Computed values

hydroxylated (101) face of α-cristobalite SiO2 with 4.9 OH nm⁻² present as single silanols, band of the O-H stretch of weakly hydrogen-bonded OH bonded to Si (the higher in wavenumber of 2 such; one mode per cell) at the reacting site after the step Hf-O-H* + HfCl4 → Hf-O-HfCl3* + HCl (earlier: HfCl4 binds at O-H and loses Cl as HCl, then H2O replaces the grafted group's Cl with OH, releasing HCl (three times)), cell covering 1.6 square nanometres / PBEsol (remark: not checked against measurements; the product may have lower forms) / IR band intensity per simulation cell (electric field along the surface normal): 210 km/mol
otherwise H-passivated (110) surface of Si, band of the antisymmetric deformation of GeH3 bonded to Ge (2 modes per cell) at the reacting site before the step GeH3* → GeH* + H2(g) (at two bonded surface atoms (Ge-GeH3 and Ge-H)), cell covering 1.3 square nanometres / PBEsol (remark: not checked against measurements) / IR band intensity per simulation cell (electric field along the surface normal): 1.7 km/mol
β-Si3N4(0001) with 6.0 NH2/nm² and 6.0 NH/nm², band of the antisymmetric N-H stretch of NH2 bonded to Si (2 modes per cell) at the reacting site after the step N-MoF5* + NH3 → N-MoF4(NH2)* + HF (earlier: MoF6 binds at N-H and loses F as HF; one surface proton had also moved), cell covering 1.5 square nanometres / rev-vdW-DF2 (remark: not checked against measurements; the product may have lower forms) / IR band intensity per simulation cell (electric field along the surface normal): 8.7 km/mol
(2×1)-reconstructed Ge(100) surface with each dimer atom capped by a single H, band of the Ge-H stretch of GeH bonded to three Ge (4 modes per cell) at the reacting site before the step Ge-H* + Hf(NMe2)4 → Ge-Hf(NMe2)3* + HNMe2, cell covering 1.3 square nanometres / rev-vdW-DF2 (remark: not checked against measurements) / IR band intensity per simulation cell (electric field along the surface normal): 100 km/mol
α-Al2O3(0001) (hydroxylated, bridging OH: 15.3 nm⁻²), band of the symmetric Si-Cl stretch of Cl bonded to Si (mixed with the motion of the slab's own bonds; skeletal bend at Si bonded to three Cl and O; one mode per cell) at the reacting site after the step O-H* + SiCl4 → O-SiCl3* + HCl, cell covering 1.4 square nanometres / rev-vdW-DF2 (remark: not checked against measurements; the product may have lower forms; less sure, as it couples to atoms that were held) / IR band intensity per simulation cell (electric field along the surface normal): 32 km/mol
hydroxylated monoclinic HfO2(-111) with terminal OH, bridging OH and H2O densities of 2.3, 2.3 and 2.3 nm⁻² respectively, band of the Hf-O stretch of OH bonded to Hf (3 modes per cell), cell covering 1.3 square nanometres / PBEsol (remark: not checked against measurements; less sure, as it couples to atoms that were held) / IR band intensity per simulation cell (electric field along the surface normal): 34 km/mol